Calculated properties

## the gas-phase reaction cyclo[CH(CH3)CH2CH2CH2CH2CH2] → cyclo[CH2CH2CH2CH2CH2CH] + CH3
a collision-limit estimate on ωB97M-V//PBE0-D3(BJ) with Lindemann falloff results
remark: not checked against measurements
log₁₀ kub (s⁻¹), upper bound at T = 300 °C and p(N₂) = 100 Pa: -14.6

## Si (Fd-3m), under a constant hydrostatic pressure of 4 GPa, in shear on (111) along [11-2], other stresses relaxed, stress and strain counted from the hydrostatic state
r²SCAN results
d(Si–Si) (most elongated Si–Si bond, shear strain γ = 38.5%): 2.385 angstrom
d(Si–Si) (most elongated Si–Si bond, shear strain γ = 42%): 2.392 angstrom

## amorphous WO3 with 4.1 OH per nm² (a model of tungsten's native oxide), reaction [C2H3O2]* + HfCl4 → Cl* + [C2H3O2]HfCl3 at a full inhibitor layer of acetic acid (bound by AcOH + OH* → C2H3O2* + H2O; 3.4 per nm²), less one molecule per cell,, 1.46 nm² cell
rev-vdW-DF2//r2SCAN+rVV10 results
remark: not checked against measurements; in the adsorbed product the ligand only bridges to the surface; one patch of a glass that a learned potential made
final-state energy with products adsorbed, relative to reactants at infinite separation: -0.12 eV

## monoclinic hafnium oxide, Si(Hf)-C(O), charge +1, spin 1/2, on the O site with 4 Hf at a mean 2.20 Å, about C1 symmetry, nucleus: Hf with 7 O at 2.01 to 2.37 Å, 3.37 Å from the atom with the most spin
HSE06 results
remark: this charge is never the stable one
∫(ρ↑ − ρ↓) dV over the atom's Voronoi cell: 0.006 electrons
local p-channel spin population (PAW-sphere projection): 0.001 electrons
Nd↑ − Nd↓ in the atom's PAW sphere: 0.004 electrons